ZnTe (F-43m), N on Te's site at the coherent twin boundary on (111), a rotation twin, charge -1; HSE06 on r2SCAN geometries (remark: not checked against measurements); segregation energy (on the site nearest the fault plane, negative if bound, from the side of the polar fault on which the guest's energy is lower) 0.028 eV; segregation energy (on the lowest site near the fault, negative if bound, from the side of the polar fault on which the guest's energy is lower) 0.005 eV
Ru (P6_3/mmc), substitutional Pb on the Ru site at the maximum of the generalized stacking fault energy (GSFE) curve for 1/3[1-100] slip on the (0001) plane; RPBE on r2SCAN geometries (remark: not checked against measurements; the reference site may not be converged); segregation energy (on the site nearest the fault plane, negative if bound) -0.957 eV
Ti5Si3(0001) slab with one O atom substituted at the Ti site 0.2 Å below its Si/Ti-terminated surface, structural relaxation displaces oxygen from the site; BEEF-vdW on rescaled rev-vdW-DF2 geometries (remark: the same calculation in rev-vdW-DF2 missed its lab check on pure metals; reference state: metastable, as the impurity lies lower away from the site); segregation energy (from the like site 5.1 Å deep, negative if this site is favored) -1.74 eV
Mo (Im-3m), substitutional Cr on the Mo site at the maximum of the generalized stacking fault energy (GSFE) curve for 1/2[1-11] slip on the (110) plane; r²SCAN (remark: not checked against measurements; the guest's magnetic state differs between sites); segregation energy (on the site nearest the fault plane, negative if bound) -0.184 eV; change in the fault energy per 1% of sites (estimated for a dilute random solution) -10.3 mJ/m²
δ-Ni2Si(100) slab in which one Si atom 3.1 Å below the Ni-terminated surface is replaced by Pt, unit cell with b < a < c; r2SCAN+rVV10 on rescaled rev-vdW-DF2 geometries (remark: the same calculation in rev-vdW-DF2 missed its lab check on pure metals; a whole plane shifted sideways, so it may depend on the slab's size); segregation energy (from the like site 3.5 Å deep, negative if this site is favored) -0.07 eV
InN (P63mc), Zr on In's site at the I1 stacking fault on (0001), charge +1; r²SCAN (remark: not checked against measurements); segregation energy (on the site nearest the fault plane, negative if bound, from the side of the polar fault on which the guest's energy is lower) 0.043 eV; segregation energy (on the lowest site near the fault, negative if bound, from the side of the polar fault on which the guest's energy is lower) 0.004 eV
Nb (Im-3m), substitutional Si on the Nb site at the maximum of the generalized stacking fault energy (GSFE) curve for 1/2[1-11] slip on the (110) plane; r²SCAN (remark: not checked against measurements); segregation energy (on the site nearest the fault plane, negative if bound) -0.201 eV; change in the fault energy per 1% of sites (estimated for a dilute random solution) -3.1 mJ/m²
Au (Fm-3m), Ca on Au's site at the top of the slip by 1/6[11-2] on (111); r²SCAN (remark: not checked against measurements); segregation energy (on the site nearest the fault plane, negative if bound) -0.083 eV; change in the fault energy per 1% of sites (estimated for a dilute random solution) -1.9 mJ/m²
one Sn atom filling a monovacancy 4.0 Å beneath the Rh(110) surface; rev-vdW-DF2 (remark: this method missed its lab check on pure metals; reference state: run without spin, though it may be magnetic); segregation energy (from the like site 5.2 Å deep, negative if this site is favored) -0.09 eV
BAs (F-43m), Sn on As's site at the coherent twin boundary on (111), a rotation twin, charge -1; PBEsol on rescaled r2SCAN geometries (VASP) (remark: not checked against measurements; uncertain by about 0.005 eV from the potential step across the fault); segregation energy (on the site nearest the fault plane, negative if bound, from the side of the polar fault on which the guest's energy is lower) -0.083 eV
Ir (Fm-3m), substitutional Os on the Ir site at the (111) intrinsic stacking fault; r²SCAN (remark: not checked against measurements); segregation energy (on the site nearest the fault plane, negative if bound) -0.087 eV
AlSb (F-43m), substitutional Sn on the Al site at the (111) intrinsic stacking fault, net charge +1 e; r2SCAN (VASP) (remark: not checked against measurements; uncertain by about 0.005 eV from the potential step across the fault); segregation energy (on the site nearest the fault plane, negative if bound, from the side of the polar fault on which the guest's energy is lower) -0.011 eV; segregation energy (on the lowest site near the fault, negative if bound, from the side of the polar fault on which the guest's energy is lower) -0.012 eV
AlN (P63mc), Cd on Al's site at the prismatic stacking fault on (11-20), with a shift of 1/2[1-101], charge -1; HSE06 on r2SCAN geometries (remark: not checked against measurements); segregation energy (on the site nearest the fault plane, negative if bound) -0.454 eV
substitutional Al at a top-layer Sc site of the Sc-terminated ScSi(010) surface, axes c < a < b; BEEF-vdW on rescaled rev-vdW-DF2 geometries (remark: the same calculation in rev-vdW-DF2 missed its lab check on pure metals; reference state: run without spin, though it may be magnetic); segregation energy (from the like site 4.8 Å deep, negative if this site is favored) -0.46 eV
ScAl3 (Pm-3m), Nb solute atom at an Al lattice site, coherent TB on (111),, mirror-type twin boundary; RPBE on rescaled r2SCAN geometries (VASP) (remark: not checked against measurements; the reference site may not be converged); segregation energy (on the site nearest the fault plane, negative if bound) -0.027 eV; segregation energy (on the lowest site near the fault, negative if bound) -0.049 eV
GaN (P6_3mc), zinc on a gallium site at an I1-type (0001) stacking fault, net charge -1 e; r²SCAN (remark: not checked against measurements); segregation energy (on the site nearest the fault plane, negative if bound, from the side of the polar fault on which the guest's energy is lower) 0.074 eV; segregation energy (on the lowest site near the fault, negative if bound, from the side of the polar fault on which the guest's energy is lower) 0.000 eV